[r²SCAN+rVV10//rev-vdW-DF2] the sublimation 1/2 Hf2(C5H12N3)6Cl2(s) → HfC15ClH36N9(g) (C5H12N3 has SMILES CN(C)C(=[N-])N(C)C), molecular crystal, space group P-1, 1 formula unit per primitive cell (remark: the same calculation in rev-vdW-DF2 missed its lab check on differences between like compounds): E_sub (no ZPE or thermal corrections) = 221.8 kJ mol⁻¹, ΔH_sub(298 K) estimated as ΔE_static − 2RT = 216.9 kJ mol⁻¹
[r²SCAN+rVV10] one Al atom on a substrate-free 1H-MoTe2 single layer with an isolated Te vacancy in the upper atomic plane of Te, at the saddle point for penetration through the sheet: z coordinate relative to the sheet's mid-plane = -2.51 Å, electrons lost by Al according to Bader charge analysis = 1.67 e, Hirshfeld atomic spin moment, Al = 0.19 Bohr magnetons, total magnetization = 1 Bohr magnetons, shortest aluminum–tellurium distance = 2.50 Å, shortest aluminum–molybdenum distance = 2.72 Å
[HSE06-D3(BJ)//r²SCAN+rVV10] HfF4(100), reaction Hf* + 4 F* + C2H6(g) → Hf vacancy + HfF3(C2H5)(g) + HF(g) at a top Hf atom (originally bonded to 6 F), 1.52 nm² surface cell (remark: r2SCAN+rVV10 missed its lab check on which materials etch): overall reaction energy per atom removed = 5.46 eV
[HSE06 on r²SCAN+rVV10 geometries] Al-substituted m-phase HfO2 (P21/c) with an Al cation fraction of 12.5% and a compensating O-vacancy fraction of 3.12%, no applied stress, one SQS realization with cell contents Hf28Al4O62 (remark: not checked against measurements): calculated energy gap (counting any defect levels) = 5.55 eV